DFT results

When LaSH (space group P4/nmm) is calculated with DFT-PBE, the modulus of rigidity (Hill average) is 39.73 GPa, the modulus of elasticity (Hill average) is 100.9 GPa, the elastic tensor component C11 is 144.2 GPa, the elastic tensor component C12 is 59.17 GPa, the elastic tensor component C13 is 51.97 GPa and the elastic tensor component C33 is 78.92 GPa. We ran SevenNet-0 (machine-learned potential) on TiNbSi4 (space group F222) and found that its modulus of rigidity (Hill average) is 60.99 GPa and its modulus of elasticity (Hill average) is 161.4 GPa.